First-principles data

substitutional magnesium impurity on a host site 2.2 Å below the stepped (211) face of iridium; rev-vdW-DF2; vertical position of Mg above the clean surface's outermost atoms: -2.27 Å; Mg off-centering distance: 0.03 Å; distance between Mg and the closest Ir atom: 2.62 Å; Bader net atomic charge Q(Mg): 1.55 e; largest atomic displacement in the host lattice: 0.05 Å